Calculated properties

Task: estimate the r2SCAN+rVV10 result for an O atom (bonded to C) of intact adsorbed W(CO)6 on hydroxylated monoclinic HfO2(-111), with 2.3 terminal OH and 2.3 bridging OH per nm² (coverage 0.76 per nm²) (remark: a bond of the surface opens).
Answer: O–C bond length 1.15 Å and vertical position with respect to the top non-H surface atom prior to adsorption 4.5 Å

Q: What does RPBE//rev-vdW-DF2 give for Mo(PF)F(a) → MoF(a) + PF(a) on the molybdenum (110) surface?
A: The intrinsic activation energy of the surface step, from the adsorbed reactant is 0.70 eV.

Task: estimate the r2SCAN + one-dimensional multiphonon theory with HSE06 coupling result for S on O's site in monoclinic ZrO2 [P21/c] (on the O site with 3 Zr neighbours at a mean 2.09 Å, net spin 0 μB at charge +6 and 1 μB at charge +5, in a metastable form at charge +5) (remark: it has rearranged away from the named sites; one charge is never the lowest (negative U); an unsure charge correction; from an extrapolated curve; near or past the s-wave limit, so it only shows fast capture; such values missed their lab check badly, and real capture can be far faster).
Answer: direct NMP electron capture cross section, 300 K, charge state +6 4e-13 cm²

Task: estimate the r2SCAN+rVV10 result for the band of the antisymmetric deformation of CH3 bonded to N (mixed with the antisymmetric deformation of CH3 bonded to C; scissor of CH2 bonded to C and N; 6 modes per cell) at the reacting site after the step O-H* + Hf(NEtMe)4 → O-Hf(NEtMe)3* + HNEtMe on amorphous SiO$_{2}$ surface carrying 4.1 × 10¹⁴ OH/cm² (slab model with a cell area of 1.5 nm²) (remark: one small patch, and a learned potential made the glass; the product may have lower forms).
Answer: contribution of the assigned motion to the band 69 %

Q: What does r2SCAN+rVV10//rev-vdW-DF2 give for (CH$_{3}$)$_{3}$CN-covered Si-terminated tetragonal WSi$_{2}$(112) (periodic surface cell of 1.66 square nanometres) (remark: not checked against measurements; lies above a mixture of thinner and denser layers in rev-vdW-DF2)?
A: The ΔE$_{f}$ per adsorbate at θ = 3.0 nm⁻² (ref. CH$_{4}$(g), NH$_{3}$(g), H$_{2}$(g)) is 2.42 eV.

Task: estimate the r²SCAN result for Ga on In's site in InGaZnO4 [P2/m] (with its cations ordered, in its lowest form at each charge) (remark: not checked against measurements).
Answer: lowest eigenvalue of the elastic dipole tensor in charge state 0 (positive for lattice expansion) -11.2 eV, second-largest principal component of the elastic dipole tensor for charge state 0 (positive if the defect expands the lattice) -10.6 eV and largest principal value of the elastic dipole tensor in charge state 0 (positive for lattice expansion) -4.5 eV

Q: What does RPBE on rescaled r2SCAN geometries give for a free-standing 1.09 nm thick (110) film of Ir [Fm-3m] (8 atomic layers) (remark: a lower magnetic state may have been missed; functionals differ widely on its moments)?
A: The Fermi-level DOS per atom is 1.62 states/(eV atom).

Q: What does PBE0-D3(BJ) on r2SCAN+rVV10 geometries give for the reaction B-N + H2 → B-H + H-N of one molecule with one B-N bond in amorphous SiBCN with 8% H (modelled as Si28B24N54C8H10) (mean over 3 typical bonds) (remark: the same calculation in r2SCAN+rVV10 missed its lab check on reaction energies; the glass is a bond-switching model; this glass's gap and easiest reactions may be those of defects; at some sites the attacked bond doesn't fully break)?
A: The reaction energy relative to the gas-phase molecule and the pristine glass (negative = exothermic) is 0.07 eV.

Q: What does r2SCAN+rVV10 give for wurtzite-structure GaN with 8.33% of its cation sites occupied by B ((0001) growth plane, +3% biaxial strain, disorder represented by a single quasi-random Ga$_{44}$B$_{4}$N$_{48}$ supercell) (remark: this method missed its lab check)?
A: The ε$_{∞}$ perpendicular to c is 5.66 and the high-frequency relative permittivity ε$_{∞}$ along c is 5.57.

Q: What does ωB97X-D3(BJ) give for the transition state of the gas-phase ligand exchange SiBr4 + SiH2Cl2 → SiBr3Cl + SiH2BrCl (singlet path)?
A: The Si-Br distance (forming bond) is 2.42 Å and the Si–Br Mayer bond order (forming bond) is 0.69.

Q: What does ωB97M-V//ωB97X-D3(BJ) give for the gas-phase dissociation HfCpMe3⁺ → HfMe3⁺ + Cp (remark: not checked against measurements)?
A: The energy change on dissociation at 0 K is 2.58 eV.

Q: What does LAK give for Pt$_{3}$Sb$_{2}$ [No. 72] (relaxed using the r2SCAN functional, c the shortest axis and b the longest)?
A: The Fermi velocity averaged over the Fermi surface is 7.52 ×10⁵ m/s.

Q: What does scalar-relativistic r2SCAN give for an isolated pair of neutral Sr and Tl atoms (lowest electronic state found, spin-unrestricted) (remark: spin-contaminated, so the true ground state's may differ)?
A: The excess of α over β electrons at an interatomic distance of 3 Å is 1.

Q: What does optB88-vdW//rev-vdW-DF2 give for the loss of SiI$_{3}$ from cyclo[CH(SiI$_{3}$)CHCHCHCH](a) to give Cp(a) + SiI$_{3}$(a) on tetragonal-phase MoSi$_{2}$ (Si-terminated (112) surface) (remark: not checked against measurements; the surface itself rearranges)?
A: The reaction energy with each species adsorbed separately is -0.32 eV.

Q: What does PBEsol give for monoclinic P21/c Hf$_{0.5}$Zr$_{0.5}$O$_{2}$ with 6.25% cation-site Mn doping and 3.12% of O sites vacant for charge compensation (zero stress, one Hf$_{15}$Zr$_{15}$Mn$_{2}$O$_{62}$ special quasirandom structure (SQS))?
A: The ε$_{r}$^S (static, mean) is 19.1, the lowest principal static dielectric constant at constant strain is 16.3, the middle principal static relative permittivity at fixed strain is 19.9 and the maximum principal value of the clamped static dielectric tensor (constant strain) is 21.1.

Task: estimate the HSE06 ΔSCF on r2SCAN geometries result for $\mathrm{H_{i}}$-$\mathrm{H_{i}}$ in α-aluminum oxide [No. 167] (charge +2, atom: O with 1 H at 0.99 Å and 3 Al at 1.90 to 2.03 Å, 1.0 Å from the defect) (remark: such values missed their lab check).
Answer: change in oxygen 1s binding energy from its perfect-crystal value 2.48 eV

Task: estimate the r2SCAN+rVV10//rev-vdW-DF2 result for tailed-C7 adsorbed on Rh(111) (tailed-C7: a ring of six bare carbon atoms with a seventh on it) (remark: the same calculation in rev-vdW-DF2 missed its lab check; the slab's lower magnetic state isn't used).
Answer: formation energy referenced to gas-phase CH$_{4}$ and H$_{2}$ 14.13 eV

Q: What does PBEsol give for Si substituting for W at the coincidence interface of tetragonal WSi2(110) with Si-terminated 3C-SiC(111) (one antisite atom per 0.71 nm², 4:9 coincidence of surface cells, 0.2° rotation, SiC strained by -1.7% and -2.5%) (remark: not checked against measurements; an idealized interface, with no sites tried inside the SiC)?
A: The solute binding energy at the most stable site relative to a substitutional site in bulk WSi$_{2}$, negative if bound is -2.74 eV.

Q: What does PBEsol on HSE06 geometries give for interstitial Fe in beta-Si3N4 [P63/m] (charge +1, spin 3/2, about S6 symmetry)?
A: The summed spin population Σρ(Fe) is 2.88 electrons, the summed spin population Σρ(N) is 0.16 electrons and the summed spin population Σρ(Si) is -0.04 electrons.

Task: estimate the rev-vdW-DF2 result for SiOH on Ru(10-15).
Answer: net charge of the adsorbed species by Bader analysis 0.31 e, work function change upon adsorption at one adsorbate per 1.35 nm² 0.11 eV and top harmonic vibrational frequency of the adsorbed species 3648 cm⁻¹

Q: What does RPBE//rev-vdW-DF2 give for the reaction Ru(acac)2(CO)2* → Ru(CH3C(O)CC(CH3)O)(acac)(CO)2* + H* on Ru/Si-terminated CsCl-type RuSi(110) (acac: acetylacetonate) (remark: the reactant is unbound in this method, so this means little)?
A: The intrinsic activation energy of the surface step, from the adsorbed reactant is 1.83 eV.

Q: What does a collision-limit estimate on CCSD(T)//PBE0-D3(BJ) give for the gas-phase reaction Mo(MeCp)(CO)2(NO) → Mo(MeCp)(CO)(NO) + CO (remark: not checked against measurements)?
A: The upper-bound log10 k(p→∞) at 200 °C, with k in s⁻¹ is -4.4, the upper-bound log10 k(p→∞) at 300 °C, with k in s⁻¹ is -0.5 and the upper-bound log10 k(p→∞) at 400 °C, with k in s⁻¹ is 2.2.

Task: estimate the scalar-relativistic Hartree-Fock result for an isolated neutral Na–Xe atom pair (classical trajectories on the repulsive branch of the lowest potential curve found, at the stated c.m. energy) (remark: not checked against measurements).
Answer: σ$_{m}$ at 100 eV 3.96 Å², σ$_{m}$ at 300 eV 2.29 Å² and σ$_{m}$ at 1000 eV 1.14 Å²

Q: What does ωB97M-V//ωB97X-D3(BJ) give for gaseous Ir(hfac)(C2H4)2 (name: bis(ethylene)(hexafluoroacetylacetonato)iridium) (remark: not checked against measurements)?
A: The VIE is 7.87 eV, the first adiabatic ionization energy is 7.65 eV, the E(neutral) − E(anion) with both at the neutral equilibrium geometry is 1.37 eV, the adiabatic electron affinity (AEA) is 1.84 eV and the vertical electron detachment energy of the anion is 2.17 eV.